Computed values

trigonal Mg5CrAs4 (P-3m1, no. 164) by r²SCAN+rVV10 → E_f -0.6 eV/atom
CaCuZnMnSe4 (R3m) by r2SCAN → E_f -1.0 eV/atom
tetragonal Ba3Sn2 (P43212, no. 96) by r2SCAN → E_f -0.8 eV/atom
wurtzite MgTe by r²SCAN+rVV10 → E_f -1.0 eV/atom; vs measured: formation enthalpy -208 kJ/mol (wurtzite (B4), 298 K)